First-principles data

Q: What does r2SCAN give for ScHfZr₂N₄ (P2/m)?
A: The elastic constant C46 is 27.3 GPa.

Q: What does r2SCAN give for AgPt(PO₄)₂ (P1̄)?
A: The elastic constant C24 is -1.0 GPa, the elastic constant C25 is 14.4 GPa, the elastic constant C26 is 1.6 GPa, the elastic constant C34 is 13.4 GPa, the elastic constant C35 is 24.7 GPa and the elastic constant C36 is 8.9 GPa.

Q: What does r2SCAN give for PtF₄ (Fdd2)?
A: The elastic constant C44 is 21.2 GPa, the elastic constant C55 is 14.4 GPa and the elastic constant C66 is 41.0 GPa.

Task: estimate the r2SCAN result for TiNbB4 (Immm).
Answer: elastic constant C11 650 GPa, elastic constant C12 90.5 GPa, elastic constant C13 146 GPa, elastic constant C22 650 GPa, elastic constant C23 148 GPa and elastic constant C33 465 GPa

Q: What does r2SCAN give for La₅Mg₄Sn (P4/mmm) (remark: elastically unstable)?
A: The elastic constant C11 is 22.9 GPa, the elastic constant C12 is 43.2 GPa, the elastic constant C13 is 35.0 GPa, the elastic constant C33 is 41.8 GPa, the elastic constant C44 is 29.9 GPa and the elastic constant C66 is 28.9 GPa.

Task: estimate the r2SCAN result for BiPdSnO₆ (P3̄1c).
Answer: elastic constant C11 272 GPa, elastic constant C12 122 GPa, elastic constant C13 110 GPa, elastic constant C33 162 GPa, elastic constant C44 87.6 GPa and elastic constant C15 8.0 GPa

Q: What does r2SCAN give for Hf2Co2Si (Cmmm)?
A: The elastic constant C11 is 176 GPa, the elastic constant C12 is 85.5 GPa, the elastic constant C13 is 94.5 GPa, the elastic constant C22 is 338 GPa, the elastic constant C23 is 64.0 GPa and the elastic constant C33 is 211 GPa.

Task: estimate the r2SCAN+rVV10 result for C₁₃H₁₁BrN₂O (P1̄).
Answer: elastic constant C45 -0.3 GPa, elastic constant C46 0.1 GPa and elastic constant C56 -0.1 GPa

Task: estimate the r2SCAN+U result for phosphosiderite (FePO₄·2H₂O).
Answer: elastic constant C11 131 GPa, elastic constant C12 54.9 GPa, elastic constant C13 29.4 GPa, elastic constant C22 118 GPa, elastic constant C23 36.8 GPa and elastic constant C33 131 GPa

Q: What does r2SCAN give for Ti3NbIn2 (Cmmm)?
A: The elastic constant C44 is 78.5 GPa, the elastic constant C55 is 79.2 GPa and the elastic constant C66 is 25.5 GPa.

Task: estimate the r2SCAN result for Ho₂Cu(SO₄)₂(TeO₃)₂ (P1̄).
Answer: elastic constant C11 134 GPa, elastic constant C12 26.7 GPa, elastic constant C13 42.9 GPa, elastic constant C22 113 GPa, elastic constant C23 42.0 GPa and elastic constant C33 91.6 GPa

Q: What does r2SCAN+rVV10 give for AuAsTe₂ (P2)?
A: The elastic constant C46 is 5.2 GPa.

Q: What does r2SCAN give for Ca₃Zn₃Ga₂ (Cmcm)?
A: The elastic constant C11 is 99.3 GPa, the elastic constant C12 is 31.1 GPa, the elastic constant C13 is 23.7 GPa, the elastic constant C22 is 76.9 GPa, the elastic constant C23 is 32.3 GPa and the elastic constant C33 is 81.0 GPa.

Q: What does r2SCAN+rVV10 give for BaLaAlS4 (P21/m) (remark: elastically unstable)?
A: The elastic constant C44 is 21.1 GPa, the elastic constant C55 is 32.2 GPa, the elastic constant C66 is -3.0 GPa, the elastic constant C15 is -21.3 GPa, the elastic constant C25 is 0.5 GPa and the elastic constant C35 is 1.7 GPa.

Task: estimate the r2SCAN result for BaMgIn (Pnma).
Answer: elastic constant C44 20.7 GPa, elastic constant C55 11.8 GPa and elastic constant C66 12.0 GPa

Q: What does r2SCAN+rVV10 give for Y₄AlTeSe₂ (P2/m)?
A: The elastic constant C46 is 26.0 GPa.

Task: estimate the r2SCAN result for BaSr₂In₃ (P4/mmm).
Answer: elastic constant C11 39.6 GPa, elastic constant C12 23.4 GPa, elastic constant C13 23.3 GPa, elastic constant C33 41.6 GPa, elastic constant C44 28.7 GPa and elastic constant C66 29.8 GPa

Q: What does r2SCAN give for Ta4Mo3Rh (Pmmm)?
A: The elastic constant C44 is 144 GPa, the elastic constant C55 is 74.1 GPa and the elastic constant C66 is 85.4 GPa.

Q: What does r2SCAN+rVV10 give for Cs4BiSbCl12 (I41/amd)?
A: The elastic constant C11 is 21.1 GPa, the elastic constant C12 is 11.0 GPa, the elastic constant C13 is 11.0 GPa, the elastic constant C33 is 24.0 GPa, the elastic constant C44 is 9.5 GPa and the elastic constant C66 is 10.0 GPa.

Q: What does r2SCAN give for HfCu₃Si₂ (C2/m)?
A: The elastic constant C46 is 8.2 GPa.

Task: estimate the r2SCAN+U result for Ba3CrSn2O9 (C2/m).
Answer: elastic constant C44 102 GPa, elastic constant C55 103 GPa, elastic constant C66 107 GPa, elastic constant C15 8.7 GPa, elastic constant C25 -3.1 GPa and elastic constant C35 2.8 GPa

Q: What does r2SCAN give for SrAuGa₂Ge (Imm2)?
A: The elastic constant C11 is 82.7 GPa, the elastic constant C12 is 50.8 GPa, the elastic constant C13 is 70.2 GPa, the elastic constant C22 is 92.3 GPa, the elastic constant C23 is 49.7 GPa and the elastic constant C33 is 102 GPa.

Q: What does r2SCAN give for CoRh₂Ga₄ (R3̄m)?
A: The elastic constant C11 is 245 GPa, the elastic constant C12 is 125 GPa, the elastic constant C13 is 107 GPa, the elastic constant C33 is 244 GPa, the elastic constant C44 is 39.2 GPa and the elastic constant C14 is -7.2 GPa.

Task: estimate the r2SCAN+U result for MgV₂O₅ (Cmcm).
Answer: elastic constant C11 197 GPa, elastic constant C12 78.3 GPa, elastic constant C13 110 GPa, elastic constant C22 162 GPa, elastic constant C23 53.6 GPa and elastic constant C33 175 GPa